{"formula": "CPONCl2", "sg": "P21/c", "xc": "r2SCAN + spin-orbit coupling", "valence-band spin splitting [meV]": 0.00, "spin-splitting parameter α of the valence band [eV Å]": 0.00, "spin-splitting energy ΔE (CB) [meV]": 0.00, "CB spin-splitting coefficient α [eV Å]": 0.00}
{"formula": "triclinic C₁₅H₆BrNO₃", "sg": "P1̄", "xc": "r2SCAN + spin-orbit coupling", "valence-band spin splitting [meV]": 0.00, "spin-splitting parameter α of the valence band [eV Å]": 0.00, "spin-splitting energy ΔE (CB) [meV]": 0.00, "CB spin-splitting coefficient α [eV Å]": 0.00}
{"formula": "rhombohedral CsPt₂Se₃", "sg": "R3̄m", "xc": "r2SCAN + spin-orbit coupling", "valence-band spin splitting [meV]": 0.00, "spin-splitting parameter α of the valence band [eV Å]": 0.00, "spin-splitting energy ΔE (CB) [meV]": 0.00, "CB spin-splitting coefficient α [eV Å]": 0.00}
{"formula": "rhombohedral Na₂SnGeBr₆", "sg": "R3", "xc": "r2SCAN + spin-orbit coupling", "valence-band spin splitting [meV]": 12, "spin-splitting parameter α of the valence band [eV Å]": 0.28, "spin-splitting energy ΔE (CB) [meV]": 41, "CB spin-splitting coefficient α [eV Å]": 0.50}
{"formula": "triclinic Y₃CuO₆", "sg": "P1̄", "xc": "r2SCAN + spin-orbit coupling", "valence-band spin splitting [meV]": 0.00, "spin-splitting parameter α of the valence band [eV Å]": 0.00, "spin-splitting energy ΔE (CB) [meV]": 0.00, "CB spin-splitting coefficient α [eV Å]": 0.00}
{"formula": "W2MoTe2Se4", "sg": "P3m1", "xc": "r2SCAN + spin-orbit coupling", "valence-band spin splitting [meV]": 190, "spin-splitting energy ΔE (CB) [meV]": 0.00}
{"formula": "trigonal CsRb₂Br₃", "sg": "P3̄m1", "xc": "r2SCAN + spin-orbit coupling", "valence-band spin splitting [meV]": 0.00, "spin-splitting parameter α of the valence band [eV Å]": 0.00, "spin-splitting energy ΔE (CB) [meV]": 0.00, "CB spin-splitting coefficient α [eV Å]": 0.00}
{"formula": "K2Sc2HfSe6", "sg": "C2/m", "xc": "r2SCAN + spin-orbit coupling", "valence-band spin splitting [meV]": 0.00, "spin-splitting parameter α of the valence band [eV Å]": 0.00, "spin-splitting energy ΔE (CB) [meV]": 0.00, "CB spin-splitting coefficient α [eV Å]": 0.00}